| compound | space group | system | experiment | theory | remark | result |
|---|---|---|---|---|---|---|
| HfGeSi4N8 | Pm, monoclinic | (001) plane strained biaxially by +2.4%, remaining dimensions unchanged | - | HSE06@PBE | - | theoretical lowest direct band-gap energy E_dir 4.220 eV |
| Cs2Sn2Br3I3 | Cmmm, orthorhombic | uniaxial [100] strain of -1.5% | - | SevenNet-l3i5+D3(BJ) (machine-learned potential) | - | energy relative to the unstrained structure 1.246 meV/atom; uniaxial normal stress (compression negative) -0.644 GPa |
| 1T-NiTe2 | P-3m1, trigonal | +2% isotropic strain within the (0001) plane | - | PBE+D3(BJ) | without LO-TO splitting | highest-frequency Γ mode without LO–TO splitting 213 cm⁻¹ |
| Co4GeSi3 | R3 | +3% biaxial strain in the (0001) plane | - | GFN1-xTB (tight binding) | - | volume 11.9 Å³ per atom |
| Hf2Ti2CrC5 | R-3m, rhombohedral | +2% isotropic strain within the (0001) plane | - | GGA-PBEsol | doubtful | N(E) within ~0.2 eV of EF 0.314 states/eV per atom |
| zinc-blende InP | F-43m, cubic | (001) plane strained biaxially by +2%, remaining dimensions unchanged | - | GGA-PBE | - | mean NN distance 2.615 Å; smallest first-neighbour distance of phosphorus 2.615 Å; longest P bond length in the first coordination shell 2.615 Å |
| WMo3Te8 | Imm2 | -0.5% uniaxial strain along [100] | - | GGA-PBE | doubtful | harmonic average of the effective mass of holes over crystal directions 1.317 m_e |
| TaNb2VO10 | Pm, monoclinic | uniaxial [100] strain of +0.75% | - | PBE+D3(BJ) | doubtful | conduction-band effective mass 1.47 m_e |
| Al4As3 | R-3m, rhombohedral | - | - | GGA-PBEsol | - | volume 18.6 Å³ per atom |
| InSe | - | free-standing 2D crystal | - | HSE06@PBE | - | theoretical VBM–CBM gap 2.40 eV |
| ZrNbO4 | R-3m, rhombohedral | uniaxial [11-20] strain of -2.25% | - | GGA-PBEsol | - | N(E) within ~0.2 eV of EF 0.903 states/eV per atom; energy relative to the unstrained structure 2.477 meV/atom; uniaxial normal stress (compression negative) -3.133 GPa |
| Sn7Si5 | P3m1, trigonal | - | - | BLYP | doubtful: the k-mesh, or the interpolation on it, may be too coarse | N(E) within ~0.4 eV of EF 0.174 states/eV per atom |
| Cu5AuSn2 | Amm2, orthorhombic | - | - | r²SCAN | - | theoretical VBM–CBM gap 0.00 eV |
| Sb4GaVO10 | Cm, monoclinic | - | - | DFT-LDA | doubtful: it includes the strain energy of another functional's geometry | E_f -1.72 eV atom⁻¹ |
| Sr2ScAsO6 | P4/mmm, tetragonal | - | - | GGA-PBEsol | - | volume 12.2 Å³ per atom |
| CoSi | P4/mmm, tetragonal | - | - | WC | - | volume 10.5 Å³ per atom |
| AuAg3In | R3m, rhombohedral | - | - | GGA-PBEsol | - | unit-cell parameter a 2.970 Å; cell length c 35.12 Å; crystal density 11.80 g/cc; mean NN distance 2.872 Å; smallest first-neighbour distance of indium 2.970 Å; longest In bond length in the first coordination shell 2.985 Å |
| Ta6NbC7 | Immm, orthorhombic | - | - | PET-OMAD-S (machine-learned potential) | - | E_f -0.68 eV atom⁻¹ |
| β-NiGa | - | - | - | RPBE | - | N(E) within ~0.2 eV of EF 0.467 states/eV per atom; Fermi velocity averaged over the Fermi surface 6.613 10⁵ m/s |
| Zr2Ni2ZnGe | Amm2, orthorhombic | uniaxial [010] strain of +1% | - | MACE-MPA-0 (machine-learned potential) | - | volume 15.4 Å³ per atom |
| MgSnSeTe | P-6m2, hexagonal | pressure: 1 GPa | - | rev-vdW-DF2 | - | volume 34.7 Å³ per atom |
| MoReTe4 | P-6m2 | - | - | rev-vdW-DF2 | - | N(E) within ~0.2 eV of EF 0.623 states/eV per atom; spin polarization near EF 13.78 %; largest local magnetic moment (spin contribution) 0.337 Bohr magnetons |
| HfZr2Nb2N5 | R3m, rhombohedral | (0001) plane strained biaxially by +1.6%, remaining dimensions unchanged | - | optB86b-vdW | - | N(E) within ~0.2 eV of EF 0.369 states/eV per atom |
| Sn4SiGe5 | Imm2, orthorhombic | uniaxial [010] strain of +3% | - | r²SCAN | - | N(E) within ~0.2 eV of EF 0.071 states/eV per atom; energy relative to the unstrained structure 6.707 meV/atom; uniaxial normal stress (compression negative) 2.570 GPa |
| In5GaN6 | Pmm2, orthorhombic | (001) plane strained biaxially by +4.5%, remaining dimensions unchanged | - | GGA-PBE | - | mean NN distance 2.172 Å; smallest first-neighbour distance of nitrogen 2.032 Å; longest N bond length in the first coordination shell 2.271 Å |
| YScSi2O7 | C2 | - | - | WC | doubtful | harmonic average of the effective mass of holes over crystal directions 2.287 m_e |
| Na2S | Pnma | - | Na2S (Fm-3m): formation enthalpy = -386.6 kJ/mol, or -1.3356 eV/atom (298 K) | GGA-PBE | - | E_f -1.05 eV atom⁻¹ |
| GaInBN3 | P3m1, trigonal | - | - | r²SCAN | - | harmonic average of the effective mass of holes over crystal directions 0.379 m_e |
| BaSn5 | P6/mmm, hexagonal | - | - | GGA-PBE | - | E_f -0.31 eV atom⁻¹ |
| Ga2Cu | P4/mmm, tetragonal | lattice fixed to that of Al2Cu | - | PET-OMat-S (machine-learned potential) | without LO-TO splitting | highest-frequency Γ mode without LO–TO splitting 247 cm⁻¹ |
| SnMoN2Br2 | P-6m2, hexagonal | - | - | WC | - | spin polarization near EF 41.62 % |
| Cu4Cl3Br | P3m1, trigonal | uniaxial [1-100] strain of -1.2% | - | GGA-PBEsol | doubtful | uniaxial normal stress (compression negative) -0.434 GPa |